Calculated properties

DFT (r2SCAN) run on Co4GeSi3 (R3), Cu substituting for Co (next to 6 Co, 1 Ge and 6 Si), 1 in 16 finished: lattice parameter a = 6.265 Å, lattice parameter c = 7.757 Å, mean dopant–neighbour distance over the 13 closest atoms = 2.568 Å, lattice volume change on a per-atom basis = 0.896 %
DFT (r2SCAN) run on MgZn2SeTe2 (Cm), Cl dopant on a Se site (ClSe) (next to 1 Mg and 3 Zn), 16.7% Cl-doped finished: lattice parameter a = 16.05 Å, lattice parameter b = 4.346 Å, lattice parameter c = 10.19 Å, mean dopant–neighbour distance over the 4 closest atoms = 2.824 Å, lattice volume change on a per-atom basis = 1.980 %
DFT (PBEsol) run on magnesium cadmium zinc oxide MgCd3Zn4O8 (P3m1) finished: lattice parameter a = 6.719 Å, lattice parameter c = 5.485 Å
DFT (PBEsol) run on iron nickel boride Fe3NiB4 (Pm), C dopant on a B site (CB) (site 1 of 4), 12.5% C-doped finished: lattice parameter a = 3.957 Å, lattice parameter b = 2.904 Å, lattice parameter c = 5.323 Å, mean dopant–neighbour distance over the 2 closest atoms = 1.720 Å, lattice volume change on a per-atom basis = -0.791 %
PBE+D3(BJ) run on S (C2) finished: lattice parameter a = 7.497 Å, lattice parameter b = 4.325 Å, lattice parameter c = 4.411 Å, density = 2.233 g/cc, mean NN distance = 2.077 Å, mean bond length at the S site for 2-fold coordination = 2.077 Å; vs measured: S (rhombic α, Fddd): density 2.07 g/cm³ (293 K)
DFT (PBEsol) run on GaB2P3 (P3m1) finished: lattice parameter a = 3.391 Å, lattice parameter c = 8.513 Å
DFT (PBE) run on vanadium fluoride VF3 (R-3c) finished: lattice parameter a = 5.264 Å, lattice parameter c = 13.56 Å; vs measured: a = 5.168, c = 13.438 Å
DFT (PBE) run on intermetallic Zr2MoRh3 (R-3m), Nb dopant on a Zr site (NbZr), in-plane biaxial strain of -1.5%, (0001) orientation (pseudocubic {111}), 1-in-8 substitution finished: lattice parameter a = 5.265 Å, lattice parameter c = 12.51 Å, mean dopant–neighbour distance over the 16 closest atoms = 3.074 Å, lattice volume change on a per-atom basis = -0.352 %